Calculated properties

| compound | symmetry | case | method | remark | result | experiment |
|---|---|---|---|---|---|---|
| Ta2HfC2(010) | Immm | thickness t = 4.3 Å | HSE | - | electron work function 3.68 eV | - |
| wadsleyite (Mg2SiO4) | Imma | Nb substituting for Si, 1 in 4 | r²SCAN | doubtful: two programs disagree under PBEsol | largest single-site spin moment (m_max) 0.713 μ_B | - |
| CrK2FrO4(100) | I-42m | thickness t = 12.7 Å | HSE | - | ionization potential 4.28 eV | - |
| SrAg3Ga2 | C2/m | (100) surface, 14.8 Å film | HSEsol | - | calculated band gap E_g 0.00 eV | - |
| MgRh3B | Amm2 | neutral B interstitial, 30-atom cell, from the pure elements | WC | doubtful: it includes the strain energy of another functional's geometry | E_f -0.14 eV | - |
| monoclinic WNiO4 | - | Cu_Ni, site fraction 1/4 | vdW-DF | doubtful: it includes the strain energy of another functional's geometry | substitution energy 0.86 eV | - |
| Be2Si2P3As | C2 | - | HSE | - | calculated widest DOS gap near the Fermi level E_F 1.694 eV; calculated energy gap between occupied and unoccupied states 1.694 eV | - |
| InAg5Sr(100) | I-4m2 | thickness t = 3.6 Å | GGA-PBEsol | - | electron work function 4.35 eV | - |
| α-NbO2 | I41/a | - | DD-RSH-CAM | - | calculated widest DOS gap near the Fermi level E_F 1.583 eV; calculated energy gap between occupied and unoccupied states 1.583 eV | band gap = 0.88 eV |
| Al5Rh4Ru | P4/mmm | - | LDA | - | DOS near E_F (about ±0.2 eV) 0.228 states/eV per atom | - |
| CoNb3Sb | P21/m | - | HSE | - | enthalpy of formation -0.09 eV per atom | - |
| Zr3Se4Te2 | C2/m | 2D slab, 1-layer | r²SCAN | - | electron affinity χ 5.01 eV | - |
| Ga3InN3As | Cm | C_N (next to 3 Ga and 1 In), site fraction 1/12 | PET-OMat-S (machine-learned potential) | - | substitution energy 1.87 eV | - |
| Sn3Sb2As | I4/mmm | (110) surface, 12.0 Å film | HSE12 | doubtful: it includes the strain energy of another functional's geometry | surface formation energy 0.24 J/m² | - |
| PdBaSi3 | I4mm | Sb_Si (5-fold site), site fraction 1/15 | r²SCAN | - | unit cell dimension a 4.463 angstrom; unit-cell parameter c 10.27 angstrom; avg. dopant–NN distance (5 neighbors) 2.830 angstrom; relative change in volume per atom 2.517 % | - |
| Ni2NbTe2Se | P-1 | Ni_Se (q = 0), 36-atom supercell | r2SCAN+rVV10 | - | avg. 1NN radial relaxation around the defect (+ outward, − inward) -0.032 angstrom; maximum change in position of a host atom 0.090 angstrom | - |
| BaSbAsO6 | P312 | (11-20) surface, 5.1 Å film | LDA | doubtful: it includes the strain energy of another functional's geometry | surface formation energy 1.03 J/m² | - |
| Al4Ru5Nb(110) | P4/mmm | thickness t = 6.4 Å | HSEsol+SOC | - | DOS near E_F (about ±0.2 eV) 0.559 states/eV per atom | - |
| CrRbSe2(11-20) | P-3m1 | thickness t = 7.6 Å | r²SCAN | - | mean nearest-neighbor separation 2.671 angstrom; height difference between the highest and lowest nuclei in the film 7.064 angstrom; shortest nearest-neighbor distance 2.404 angstrom | - |
| Hg4Se3Te | Pmn21 | Se_Te (q = 0), 32-atom supercell, referenced to the pure elements | GGA-PBEsol | - | E_f -0.13 eV | - |
| GaAgMgBa | R3m | V_Ag (q = 0), 32-atom supercell | GGA-PBEsol | - | DOS near E_F (about ±0.4 eV) 0.649 states/eV per atom | - |
| BiSbS3 | C2/m | - | LDA | - | average volume per atom 23.2 Å³/atom | - |
| SnAu3Ba2Sb4 | C222 | Y_Ba, site fraction 1/6 | PET-OMAD-S (machine-learned potential) | - | substitution energy 0.59 eV | - |
| GeBi2Te4 | C2/m | - | r2SCAN+rVV10 | - | unit cell dimension a 7.515 angstrom; length of lattice vector b 4.337 angstrom; unit-cell parameter c 14.24 angstrom; theoretical density 7.276 g/cm³; mean nearest-neighbor separation 3.029 angstrom; mean interatomic distance between bismuth and its 6 nearest neighbouring atoms 3.159 angstrom | GeBi2Te4 (hexagonal, R-3m): density = 7.54 g/cm³ |
| brownmillerite In2Sr2O5 | Ima2 | Hg_In (6-fold site), site fraction 1/8 | HSE | - | calculated energy gap between occupied and unoccupied states 0.972 eV; total spin moment per cell 1 μ_B; largest single-site spin moment (m_max) 0.255 μ_B | - |
| Y3PTe2 | - | (10-10) slab, ~11 Å thick, indexed on the ordered crystal's axes, outermost Te replaced by S | MVS | - | electron work function 3.26 eV | - |
| Cr4ZnMnS8 | F-43m | Zn_Cr (q = 0), 28-atom supercell | rMS-RPBEl | doubtful: the moment doesn't fit the electron count, so bands are partly filled on this k-mesh | total spin moment per cell 11.78 μ_B; largest single-site spin moment (m_max) 4.121 μ_B | - |
| Al4InAg3La2 | P-4m2 | Au_Ag (5-fold site), site fraction 1/12 | r²SCAN | - | unit cell dimension a 4.452 angstrom; unit-cell parameter c 11.01 angstrom; avg. dopant–NN distance (5 neighbors) 2.575 angstrom; relative change in volume per atom -0.178 % | - |
| CrLi2Cl4 | C2/c | K_Li (6-fold site), site fraction 1/8 | PBEsol+DMFT | not the ground state | largest long-lived d-shell local moment in the paramagnetic state 3.963 μ_B; max. instantaneous d moment 4.012 μ_B | - |
| BiInMg14 | P4/mmm | Bi_Mg (q = 0) (site 3 of 5), 32-atom supercell, referenced to the pure elements | PET-OMAD-S (machine-learned potential) | - | E_f 0.14 eV | - |
| Zn2Cu2Eu3P4 | P-3m1 | P_Cu (q = 0), 33-atom supercell | GGA-PBEsol | - | avg. 1NN radial relaxation around the defect (+ outward, − inward) 0.155 angstrom; maximum change in position of a host atom 0.155 angstrom | - |
| Sr2SnO4 | Pbam | neutral Sn vacancy, 28-atom cell | r²SCAN | - | avg. 1NN radial relaxation around the defect (+ outward, − inward) 0.375 angstrom; maximum change in position of a host atom 0.469 angstrom | - |